Relaxed structures from a DFT study of these cases:
- an O vacancy with added 2 H near the interface of GeO2 on Ge(001)
- an O vacancy near the interface of GeO2 on Ge(001)

They can include metastable forms and reference structures, such as a clean host or a free molecule. Learned potentials proposed many of the starting structures, and made any amorphous part.

A periodic cell (Ge124H8O62), relaxed in r2SCAN:
194
Lattice="11.3532 0 0 0 11.3532 0 0.4811 -0.3806 28.5721" pbc="T T T"
O 4.963 4.817 0.108
H 4.278 9.322 0.061
O 5.758 0.566 0.539
O 3.121 2.8 0.826
O 8.553 8.204 0.773
H 11.12 5.413 1.031
Ge 7.176 1.347 1.297
Ge 2.001 7.427 1.289
Ge 9.733 9.452 1.305
Ge 1.948 1.615 1.465
Ge 4.24 4.007 1.512
Ge 10.149 4.346 1.531
Ge 3.824 9.163 1.494
Ge 7.417 7.094 1.643
Ge 8.554 11.158 2.642
Ge 0.133 2.717 2.748
Ge 2.897 5.609 2.745
Ge 0.152 8.37 2.659
Ge 3.015 11.152 2.741
Ge 5.872 2.756 2.824
Ge 5.695 8.329 2.85
Ge 8.696 5.571 3.021
Ge 10.02 1.231 4.084
Ge 4.452 1.228 4.173
Ge 1.501 4.164 4.191
Ge 1.473 9.846 4.161
Ge 7.142 9.829 4.172
Ge 7.213 4.138 4.31
Ge 4.35 6.88 4.272
Ge 10.169 7.017 4.269
Ge 2.965 2.688 5.536
Ge 8.653 2.653 5.599
Ge 2.908 8.384 5.585
Ge 8.623 8.421 5.575
Ge 11.407 11.22 5.592
Ge 0.144 5.544 5.687
Ge 5.76 5.508 5.706
Ge 5.806 11.216 5.669
Ge 1.508 1.293 6.975
Ge 10.038 4.101 7.035
Ge 7.21 6.988 7.016
Ge 4.343 9.783 7.026
Ge 10.012 9.81 7.048
Ge 7.232 1.273 7.064
Ge 4.341 4.061 7.06
Ge 1.551 6.963 7.077
Ge 11.462 2.689 8.444
Ge 8.598 5.538 8.421
Ge 2.912 11.217 8.406
Ge 5.779 2.667 8.466
Ge 2.951 5.512 8.476
Ge 5.773 8.371 8.454
Ge 11.435 8.366 8.451
Ge 8.614 11.208 8.497
Ge 1.525 9.781 9.843
Ge 4.327 1.253 9.857
Ge 10.046 1.279 9.89
Ge 1.511 4.096 9.885
Ge 7.18 4.132 9.852
Ge 4.382 6.924 9.888
Ge 10.002 6.941 9.864
Ge 7.175 9.787 9.901
Ge 2.94 2.678 11.301
Ge 8.602 2.736 11.26
Ge 5.77 5.497 11.328
Ge 11.431 5.527 11.269
Ge 8.582 8.343 11.31
Ge 2.943 8.355 11.266
Ge 5.703 11.181 11.293
Ge 11.468 11.177 11.268
Ge 7.095 1.354 12.616
Ge 1.547 1.203 12.696
Ge 10.025 4.125 12.709
Ge 1.503 6.944 12.669
Ge 10.044 9.771 12.684
Ge 4.299 4.123 12.765
Ge 7.159 6.926 12.755
Ge 4.338 9.724 12.756
Ge 8.536 -0.088 13.906
Ge 11.469 2.642 14.036
Ge 11.484 8.338 14.13
Ge 5.662 2.647 14.181
Ge 2.874 5.571 14.161
Ge 8.643 5.572 14.163
Ge 5.707 8.282 14.223
Ge 2.896 11.102 14.185
Ge 10.019 1.188 15.349
Ge 7.267 9.801 15.363
Ge 1.469 4.044 15.493
Ge 7.254 4.013 15.455
Ge 4.352 1.071 15.613
Ge 10.101 6.96 15.623
Ge 4.264 6.877 15.734
Ge 1.507 9.698 15.696
H 6.705 4.982 16.641
Ge 9.145 8.978 16.679
Ge 10.924 10.776 16.721
Ge 3.075 2.767 16.844
Ge 8.89 2.789 16.774
Ge 11.239 5.222 16.922
Ge 5.942 11.079 16.903
O 4.51 3.785 16.982
O 9.851 4.176 17.274
Ge 2.917 8.361 17.266
Ge 5.176 5.331 17.552
H 6.769 0.683 17.759
O 11.063 0.29 18.292
H 0.445 5.551 18.291
O 8.417 8.939 18.319
O 8.44 2.127 18.365
Ge 4.618 9.739 18.446
O 2.406 2.548 18.481
O 2.028 7.371 18.548
H 6.923 6.875 18.694
O 3.959 -0.171 19.262
O 10.64 7.628 19.458
O 1.253 9.738 19.622
O 7.185 4.242 19.657
Ge 8.508 3.076 19.83
Ge 0.978 8.019 19.808
Ge 9.265 8.679 19.831
O 5.386 8.816 19.766
O 4.226 4.198 19.929
Ge 11.347 10.932 19.855
O 10.098 3.766 20.023
Ge 6.536 7.506 20.011
Ge 2.856 3.09 20.077
O 9.905 10.159 20.496
Ge 5.777 4.554 20.685
O 1.527 3.998 20.75
Ge 4.139 0.309 20.922
O 8.015 8.031 20.85
O 0.552 0.79 20.953
O 5.83 6.257 21.079
O 3.228 1.776 21.152
O 8.206 2.053 21.212
O 5.817 0.67 21.295
Ge 11.236 3.899 21.341
O 1.276 7.621 21.486
O 3.571 10.348 21.912
Ge 6.689 1.968 22.081
O 5.926 3.548 22.098
O 10.914 5.433 22.075
Ge 11.529 1.097 22.642
O 10.915 2.729 22.588
O 5.703 8.466 22.581
Ge 0.439 6.755 22.776
O 10.376 -0.064 23.194
Ge 4.461 9.569 23.192
O 10.45 7.577 23.598
O 1.567 1.039 23.694
O 7.015 1.631 23.746
O 7.717 6.426 23.697
O 3.561 3.015 23.788
Ge 6.14 7.21 23.756
O 1.72 6.306 23.887
O 4.686 6.194 23.968
O 3.256 8.693 24.108
O 5.101 10.885 24.148
H 4.021 3.743 24.223
O 8.034 10.448 24.428
Ge 3.2 6.999 24.547
Ge 6.655 0.154 24.603
Ge 9.253 6.73 24.597
Ge 2.233 2.328 24.674
Ge 9.64 -0.238 24.784
O 1.014 3.553 24.91
O 10.072 5.25 25.067
O 6.094 8.279 25.161
H 9.617 1.059 25.568
O 10.411 9.793 25.606
Ge 11.247 4.326 25.985
O 8.756 7.595 26.048
O 2.847 1.609 26.144
O 6.551 0.644 26.279
O 3.098 6.742 26.278
O 1.659 10.281 26.393
Ge 7.112 7.989 26.538
O 10.375 3.027 26.792
O 0.485 7.773 26.874
Ge 11.53 9.486 26.882
Ge 2.688 0.152 27.075
O 0.849 5.141 27.215
O 6.372 6.582 27.252
O 4.235 10.722 27.334
Ge 1.74 6.66 27.418
O 6.935 9.426 27.52
Ge 5.968 10.912 27.509
O 8.078 4.324 27.642
Ge 9.334 3.22 28.206
Ge 6.913 5.391 28.427
O 10.831 9.91 28.436
O 1.819 0.532 28.543
O 8.603 1.638 28.523

A periodic cell (Ge124H8O62, charge +1, net moment 1 μB), relaxed in r2SCAN:
194
Lattice="11.3532 0 0 0 11.3532 0 0.4811 -0.3806 28.5721" pbc="T T T"
O 4.965 4.818 0.1
H 4.279 9.322 0.058
O 5.741 0.593 0.556
O 3.127 2.802 0.819
O 8.555 8.207 0.77
H 11.119 5.408 1.011
Ge 7.177 1.356 1.303
Ge 2.005 7.429 1.295
Ge 9.736 9.452 1.308
Ge 1.95 1.622 1.46
Ge 4.245 4.008 1.505
Ge 10.152 4.345 1.528
Ge 3.829 9.165 1.493
Ge 7.423 7.096 1.645
Ge 8.559 11.162 2.638
Ge 0.14 2.722 2.748
Ge 2.906 5.609 2.743
Ge 0.157 8.373 2.661
Ge 3.021 11.158 2.733
Ge 5.878 2.766 2.825
Ge 5.702 8.332 2.848
Ge 8.705 5.576 3.019
Ge 10.028 1.232 4.079
Ge 4.461 1.232 4.166
Ge 1.512 4.167 4.189
Ge 1.483 9.85 4.156
Ge 7.151 9.831 4.169
Ge 7.224 4.142 4.307
Ge 4.361 6.881 4.268
Ge 10.18 7.018 4.268
Ge 2.979 2.691 5.531
Ge 8.665 2.656 5.593
Ge 2.92 8.386 5.578
Ge 8.636 8.424 5.569
Ge 11.418 11.223 5.586
Ge 0.157 5.547 5.683
Ge 5.772 5.509 5.702
Ge 5.816 11.221 5.662
Ge 1.524 1.295 6.965
Ge 10.055 4.1 7.027
Ge 7.228 6.985 7.006
Ge 4.358 9.784 7.016
Ge 10.026 9.811 7.043
Ge 7.246 1.275 7.056
Ge 4.355 4.063 7.059
Ge 1.565 6.966 7.07
Ge 11.481 2.689 8.432
Ge 8.62 5.537 8.412
Ge 5.79 8.367 8.433
Ge 11.454 8.37 8.444
Ge 2.927 11.217 8.395
Ge 5.799 2.669 8.46
Ge 2.966 5.518 8.472
Ge 8.631 11.213 8.488
Ge 4.344 1.25 9.845
Ge 7.206 4.133 9.842
Ge 1.541 9.788 9.837
Ge 10.072 1.28 9.879
Ge 1.529 4.094 9.875
Ge 4.398 6.935 9.876
Ge 10.029 6.937 9.857
Ge 7.194 9.777 9.875
Ge 8.638 2.737 11.246
Ge 2.954 2.671 11.289
Ge 5.789 5.503 11.302
Ge 11.455 5.52 11.267
Ge 8.611 8.35 11.288
Ge 2.965 8.371 11.259
Ge 5.719 11.162 11.264
Ge 11.489 11.181 11.268
Ge 7.139 1.311 12.556
Ge 1.568 1.203 12.705
Ge 4.342 4.106 12.733
Ge 10.055 4.119 12.716
Ge 7.185 6.931 12.718
Ge 1.532 6.954 12.655
Ge 10.072 9.765 12.68
Ge 4.341 9.752 12.763
Ge 8.563 -0.095 13.897
Ge 5.734 2.61 14.092
Ge 11.504 2.64 14.058
Ge 2.904 5.551 14.126
Ge 8.649 5.576 14.131
Ge 11.514 8.336 14.127
Ge 5.752 8.31 14.178
Ge 2.919 11.136 14.23
Ge 10.026 1.185 15.358
Ge 7.195 4.07 15.403
Ge 7.276 9.811 15.362
Ge 1.516 4.067 15.506
Ge 4.407 1.149 15.616
Ge 10.108 6.95 15.588
Ge 4.249 6.961 15.675
Ge 1.514 9.698 15.721
Ge 8.861 2.848 16.693
Ge 9.133 8.936 16.663
Ge 10.895 10.756 16.743
Ge 5.609 5.274 16.819
Ge 3.187 2.887 16.873
Ge 11.25 5.232 16.907
Ge 5.948 11.093 16.902
O 4.53 3.953 17.329
O 9.894 4.142 17.287
Ge 2.912 8.355 17.332
H 6.803 0.636 17.795
O 10.96 0.271 18.321
O 8.289 2.249 18.308
H 0.445 5.566 18.278
O 8.376 8.775 18.289
O 2.438 2.536 18.457
Ge 4.607 9.781 18.46
O 2.041 7.355 18.604
H 6.524 6.777 18.711
H 6.826 4.513 18.791
O 3.893 -0.145 19.256
O 10.632 7.549 19.487
O 1.183 9.714 19.612
O 7.008 4.234 19.718
Ge 8.508 3.038 19.818
Ge 0.958 7.992 19.84
Ge 9.23 8.575 19.806
O 5.389 8.934 19.834
Ge 11.262 10.886 19.868
Ge 6.415 7.529 20.042
Ge 2.759 3.092 20.07
O 9.966 3.906 20.072
O 4.063 4.296 20.076
O 9.82 10.079 20.473
O 1.397 3.981 20.683
O 7.974 7.887 20.797
Ge 4.061 0.327 20.919
O 0.464 0.759 20.95
Ge 5.541 4.621 20.884
O 5.742 0.738 21.249
O 3.152 1.796 21.158
O 8.13 2.07 21.188
O 5.739 6.306 21.185
Ge 11.156 3.933 21.379
O 1.266 7.624 21.519
O 3.534 10.359 21.914
Ge 6.635 1.957 22.104
O 10.891 5.454 22.138
O 5.958 3.583 22.184
Ge 11.472 1.095 22.64
O 10.8 2.708 22.55
O 5.713 8.514 22.604
Ge 0.434 6.776 22.826
O 10.328 -0.063 23.209
Ge 4.438 9.592 23.196
O 1.544 1.069 23.64
O 10.449 7.608 23.632
O 7.023 1.605 23.74
O 7.717 6.474 23.718
O 3.527 3.06 23.796
Ge 6.143 7.261 23.792
O 1.728 6.309 23.908
O 4.695 6.231 23.974
O 3.243 8.706 24.109
O 5.079 10.931 24.117
H 4.054 3.669 24.326
O 8.016 10.432 24.455
Ge 6.64 0.139 24.625
Ge 9.249 6.761 24.633
Ge 3.204 7.015 24.57
Ge 2.197 2.335 24.662
Ge 9.62 -0.245 24.814
O 0.946 3.532 24.869
O 10.062 5.275 25.086
O 6.084 8.323 25.196
H 9.59 1.054 25.594
O 10.414 9.79 25.61
Ge 11.235 4.331 25.988
O 2.826 1.605 26.115
O 8.748 7.624 26.079
O 6.528 0.654 26.288
O 3.113 6.764 26.297
O 1.654 10.283 26.391
Ge 7.105 8.014 26.573
O 10.367 3.032 26.794
O 0.489 7.765 26.865
Ge 11.533 9.479 26.887
Ge 2.673 0.161 27.074
O 0.883 5.128 27.19
O 6.367 6.595 27.262
O 4.223 10.739 27.335
Ge 1.745 6.659 27.427
O 6.933 9.453 27.549
Ge 5.953 10.93 27.534
O 8.078 4.334 27.638
Ge 9.326 3.223 28.21
Ge 6.913 5.396 28.43
O 10.841 9.906 28.44
O 1.806 0.556 28.536
O 8.591 1.641 28.516

A periodic cell (Ge124H8O62, charge +2), relaxed in r2SCAN:
194
Lattice="11.3532 0 0 0 11.3532 0 0.4811 -0.3806 28.5721" pbc="T T T"
H 4.274 9.315 0.032
O 4.962 4.809 0.09
O 5.745 0.569 0.532
O 3.124 2.791 0.82
O 8.558 8.2 0.762
H 11.129 5.397 0.998
Ge 7.172 1.343 1.267
Ge 1.996 7.413 1.258
Ge 9.737 9.447 1.285
Ge 1.945 1.607 1.443
Ge 4.244 3.999 1.488
Ge 10.149 4.336 1.493
Ge 3.824 9.149 1.465
Ge 7.421 7.082 1.609
Ge 0.16 8.357 2.647
Ge 8.557 11.157 2.627
Ge 0.129 2.714 2.73
Ge 2.895 5.607 2.731
Ge 3.022 11.138 2.72
Ge 5.878 2.747 2.813
Ge 5.7 8.322 2.826
Ge 8.703 5.56 2.994
Ge 4.459 1.215 4.143
Ge 10.025 1.222 4.061
Ge 1.48 9.835 4.137
Ge 7.147 9.82 4.142
Ge 1.506 4.154 4.163
Ge 4.362 6.87 4.246
Ge 10.174 7.003 4.239
Ge 7.224 4.129 4.283
Ge 2.974 2.677 5.525
Ge 8.663 2.643 5.59
Ge 2.917 8.373 5.573
Ge 8.63 8.408 5.562
Ge 11.416 11.209 5.577
Ge 0.154 5.538 5.676
Ge 5.771 5.496 5.69
Ge 5.812 11.202 5.658
Ge 1.52 1.277 6.951
Ge 7.239 1.26 7.041
Ge 4.355 4.05 7.04
Ge 10.056 4.088 7.012
Ge 7.226 6.964 6.991
Ge 4.355 9.767 7.003
Ge 10.023 9.797 7.023
Ge 1.563 6.952 7.056
Ge 11.48 2.673 8.436
Ge 8.62 5.524 8.421
Ge 5.788 8.347 8.437
Ge 11.448 8.358 8.45
Ge 2.921 11.201 8.403
Ge 5.79 2.654 8.467
Ge 2.964 5.499 8.473
Ge 8.627 11.194 8.49
Ge 4.338 1.232 9.845
Ge 7.198 4.118 9.838
Ge 1.539 9.768 9.836
Ge 10.065 1.263 9.869
Ge 1.53 4.076 9.868
Ge 4.393 6.919 9.87
Ge 10.031 6.924 9.855
Ge 7.191 9.757 9.866
Ge 2.946 2.654 11.313
Ge 8.626 2.717 11.262
Ge 5.784 5.489 11.323
Ge 11.463 5.507 11.282
Ge 2.961 8.348 11.284
Ge 8.604 8.331 11.305
Ge 5.719 11.141 11.277
Ge 11.479 11.165 11.283
Ge 7.133 1.284 12.563
Ge 1.56 1.177 12.713
Ge 4.341 4.082 12.743
Ge 10.05 4.108 12.706
Ge 1.547 6.919 12.678
Ge 7.178 6.923 12.729
Ge 10.073 9.739 12.685
Ge 4.351 9.722 12.768
Ge 8.556 -0.121 13.928
Ge 5.753 2.6 14.123
Ge 11.483 2.63 14.077
Ge 11.515 8.309 14.148
Ge 2.937 5.541 14.185
Ge 8.628 5.537 14.15
Ge 5.732 8.269 14.23
Ge 2.917 11.106 14.242
Ge 9.992 1.196 15.371
Ge 7.1 4.136 15.426
Ge 7.254 9.793 15.386
Ge 1.497 4.056 15.503
Ge 4.396 1.126 15.61
Ge 10.08 6.943 15.589
Ge 1.524 9.668 15.723
Ge 4.344 6.847 15.761
Ge 8.782 2.878 16.693
Ge 9.129 8.944 16.697
Ge 10.907 10.769 16.745
Ge 3.146 2.85 16.887
Ge 11.232 5.225 16.919
Ge 5.926 11.085 16.931
Ge 5.68 5.229 17.158
O 4.509 3.869 17.258
O 9.884 4.126 17.255
Ge 2.936 8.308 17.343
H 6.797 0.649 17.787
O 11.036 0.287 18.307
O 8.252 2.288 18.317
H 0.41 5.549 18.297
O 8.388 8.807 18.322
O 2.411 2.566 18.487
Ge 4.571 9.8 18.512
O 2.015 7.323 18.585
H 6.837 4.708 18.847
H 6.577 6.933 18.83
O 3.864 -0.099 19.263
O 10.612 7.567 19.514
O 1.214 9.69 19.581
Ge 8.504 3.094 19.822
O 7.081 4.346 19.778
Ge 0.952 7.978 19.835
Ge 9.238 8.63 19.848
O 5.344 9.016 19.919
Ge 11.331 10.899 19.858
O 10.025 3.871 20.034
Ge 2.801 3.155 20.078
O 4.12 4.346 20.051
Ge 6.412 7.638 20.161
O 9.868 10.138 20.462
O 1.443 4.046 20.705
Ge 4.065 0.374 20.927
O 0.572 0.743 20.948
Ge 5.586 4.67 20.898
O 7.977 8.04 20.892
O 3.201 1.868 21.173
O 8.132 2.119 21.192
O 5.755 0.747 21.259
O 5.767 6.351 21.266
Ge 11.187 3.932 21.363
O 1.268 7.612 21.513
O 3.516 10.416 21.927
Ge 6.635 1.99 22.101
O 10.878 5.44 22.139
O 5.934 3.603 22.197
O 10.845 2.691 22.524
Ge 11.53 1.085 22.626
O 5.699 8.542 22.587
Ge 0.419 6.771 22.813
O 10.391 -0.085 23.186
Ge 4.425 9.622 23.187
O 10.433 7.607 23.616
O 1.584 1.072 23.651
O 7.022 1.629 23.738
O 7.699 6.466 23.691
Ge 6.123 7.256 23.745
O 3.557 3.074 23.82
O 1.702 6.325 23.92
O 4.67 6.238 23.954
O 3.232 8.724 24.092
O 5.079 10.935 24.137
H 4.064 3.709 24.339
O 8.026 10.447 24.404
Ge 3.19 7.033 24.549
Ge 6.651 0.152 24.6
Ge 9.23 6.754 24.603
Ge 2.217 2.351 24.664
Ge 9.63 -0.236 24.768
O 0.958 3.544 24.852
O 10.042 5.269 25.07
O 6.071 8.313 25.16
H 9.6 1.072 25.531
O 10.379 9.8 25.617
Ge 11.229 4.334 25.955
O 2.813 1.629 26.139
O 8.732 7.604 26.06
O 6.554 0.642 26.276
O 3.102 6.788 26.283
O 1.645 10.286 26.37
Ge 7.087 8 26.534
O 10.373 3.027 26.768
O 0.463 7.775 26.877
Ge 11.52 9.492 26.869
Ge 2.671 0.159 27.052
O 0.862 5.133 27.174
O 6.344 6.584 27.237
O 4.22 10.737 27.326
Ge 1.726 6.661 27.391
O 6.91 9.425 27.533
Ge 5.953 10.914 27.5
O 8.068 4.317 27.612
Ge 9.325 3.214 28.171
Ge 6.906 5.388 28.391
O 10.844 9.916 28.436
O 1.81 0.527 28.531
O 8.598 1.632 28.499

A periodic cell (Ge124H8O62, charge +2), relaxed in r2SCAN:
194
Lattice="11.3532 0 0 0 11.3532 0 0.4811 -0.3806 28.5721" pbc="T T T"
H 4.33 9.24 0.038
O 4.958 4.837 0.079
O 5.92 0.333 0.528
O 3.115 2.823 0.82
O 8.536 8.264 0.77
H 11.101 5.424 0.989
Ge 7.208 1.314 1.247
Ge 2.018 7.415 1.267
Ge 9.739 9.482 1.274
Ge 1.913 1.655 1.43
Ge 4.25 4.025 1.474
Ge 10.127 4.361 1.49
Ge 7.379 7.121 1.532
Ge 3.827 9.165 1.46
Ge 0.168 8.377 2.628
Ge 0.127 2.769 2.746
Ge 2.919 5.633 2.748
Ge 3.007 11.169 2.686
Ge 8.602 11.194 2.655
Ge 5.882 2.741 2.773
Ge 5.702 8.354 2.825
Ge 8.66 5.603 2.951
Ge 4.449 1.244 4.118
Ge 10.046 1.268 4.082
Ge 1.48 9.866 4.12
Ge 7.157 9.856 4.132
Ge 1.514 4.199 4.17
Ge 10.148 7.035 4.204
Ge 7.214 4.149 4.251
Ge 4.378 6.907 4.255
Ge 2.984 2.719 5.525
Ge 8.665 2.693 5.588
Ge 2.924 8.417 5.569
Ge 8.638 8.45 5.559
Ge 5.814 11.245 5.643
Ge 11.437 11.246 5.584
Ge 5.784 5.525 5.688
Ge 0.146 5.593 5.661
Ge 1.533 1.324 6.953
Ge 7.238 1.309 7.032
Ge 4.36 4.099 7.045
Ge 10.059 4.142 7.006
Ge 1.557 7.006 7.048
Ge 7.235 7.008 6.986
Ge 4.36 9.818 6.997
Ge 10.027 9.844 7.023
Ge 2.937 -0.096 8.406
Ge 11.489 2.729 8.432
Ge 8.634 5.581 8.423
Ge 5.799 8.403 8.43
Ge 8.634 -0.102 8.489
Ge 5.802 2.71 8.471
Ge 2.965 5.561 8.473
Ge 11.457 8.416 8.456
Ge 4.346 1.298 9.848
Ge 7.215 4.179 9.84
Ge 1.545 9.837 9.838
Ge 10.075 1.324 9.869
Ge 1.532 4.139 9.871
Ge 4.396 6.993 9.867
Ge 10.038 6.984 9.86
Ge 7.196 9.818 9.87
Ge 5.728 -0.139 11.281
Ge 11.497 -0.114 11.291
Ge 2.954 2.722 11.318
Ge 8.652 2.786 11.268
Ge 5.796 5.564 11.308
Ge 11.469 5.571 11.293
Ge 2.973 8.432 11.289
Ge 8.622 8.402 11.311
Ge 7.15 1.359 12.558
Ge 1.57 1.259 12.735
Ge 4.35 4.174 12.73
Ge 10.073 4.169 12.735
Ge 1.549 7.004 12.669
Ge 7.186 6.992 12.725
Ge 10.092 9.813 12.693
Ge 4.339 9.833 12.785
Ge 8.575 -0.042 13.922
Ge 5.762 2.689 14.095
Ge 11.521 2.703 14.131
Ge 2.925 5.617 14.167
Ge 8.652 5.621 14.151
Ge 5.741 8.373 14.197
Ge 11.549 8.397 14.161
Ge 2.926 -0.124 14.302
Ge 10.005 1.255 15.39
Ge 7.183 4.141 15.418
Ge 7.258 9.877 15.367
Ge 4.429 1.289 15.647
Ge 1.554 4.139 15.563
Ge 10.117 7.01 15.58
Ge 4.259 7.032 15.696
Ge 1.526 9.765 15.778
Ge 9.097 8.963 16.676
Ge 8.818 2.906 16.756
Ge 5.671 5.395 16.827
Ge 10.858 10.806 16.779
Ge 5.946 -0.159 16.901
Ge 11.251 5.3 16.945
Ge 3.279 3.056 17
O 9.896 4.207 17.218
Ge 2.93 8.41 17.423
O 4.54 4.193 17.478
H 6.847 0.712 17.776
H 6.407 5.992 18.022
O 8.282 8.666 18.233
O 10.92 0.312 18.341
O 8.286 2.298 18.328
H 0.401 5.601 18.338
Ge 4.635 9.931 18.512
O 2.567 2.697 18.572
O 1.972 7.395 18.6
O 3.803 -0.031 19.244
O 10.518 7.529 19.507
H 5.387 6.92 19.595
O 1.05 9.701 19.599
Ge 0.844 7.984 19.842
Ge 9.078 8.53 19.789
Ge 8.432 3.118 19.866
O 7.092 4.276 19.875
O 5.643 9.402 19.859
Ge 11.135 10.877 19.885
O 10.041 3.765 20.021
Ge 2.891 3.207 20.22
O 4.209 4.374 20.35
O 9.66 10.069 20.397
Ge 6.086 7.826 20.595
O 1.459 4.029 20.775
O 7.845 7.861 20.807
Ge 4.061 0.348 20.93
O 0.386 0.7 20.987
O 8.203 1.932 21.126
Ge 5.802 4.472 21.062
O 3.152 1.802 21.218
O 5.758 0.612 21.287
Ge 11.17 3.884 21.356
O 1.205 7.588 21.503
O 6.062 6.069 21.747
O 3.516 10.335 21.878
Ge 6.762 1.778 22.1
O 10.826 5.404 22.1
O 5.996 3.327 22.345
O 5.558 8.296 22.33
O 10.838 2.708 22.593
Ge 11.383 1.055 22.665
Ge 11.71 6.723 22.795
Ge 4.418 9.486 23.102
O 10.19 -0.071 23.211
Ge 6.085 6.758 23.487
O 10.357 7.541 23.583
O 1.432 0.95 23.702
O 7.242 1.314 23.691
O 3.526 2.892 23.753
O 7.731 6.123 23.772
O 4.523 5.977 23.934
O 1.613 6.28 23.936
O 3.237 8.58 23.985
H 3.914 3.687 24.141
O 5.157 10.7 24.097
Ge 3.146 6.915 24.525
Ge 6.695 -0.042 24.622
Ge 2.18 2.234 24.628
Ge 9.217 6.635 24.597
O 8.043 10.2 24.632
O 6.041 8.032 24.771
Ge 9.632 10.97 24.849
O 1.024 3.509 24.885
O 10.135 5.248 25.139
O 10.611 9.688 25.494
H 9.588 0.861 25.714
Ge 11.296 4.278 25.992
O 8.67 7.581 25.982
O 2.811 1.487 26.075
O 6.45 0.586 26.239
Ge 6.96 7.886 26.244
O 3.068 6.81 26.274
O 1.763 10.077 26.572
O 10.406 2.986 26.794
Ge 11.542 9.394 26.909
O 6.275 6.476 27.034
Ge 2.628 0.127 27.119
O 11.751 7.673 27.064
O 0.949 5.044 27.22
O 6.659 9.275 27.261
Ge 1.748 6.603 27.428
Ge 5.918 10.85 27.485
O 8.076 4.316 27.597
O 4.18 10.841 27.592
Ge 9.326 3.211 28.162
Ge 6.884 5.417 28.284
O 10.748 9.945 28.382
O 1.705 0.64 28.52
O 8.581 1.634 28.467
